DFT results

tetragonal NbPSe2Sr (P4/mmm); LDA; theoretical band gap Eg: 0.00 eV
tetragonal AlAuOSe (P4/nmm); r²SCAN+rVV10; formation energy: -1.00 eV atom⁻¹
hexagonal AlAsB5N5 (P-6m2); rev-vdW-DF2; mean atomic volume: 12.7 Å³ per atom
hexagonal AlC2V4Zn (P-6m2), +1% uniaxial strain along [1-100]; HSE06; mean atomic volume: 11.8 Å³ per atom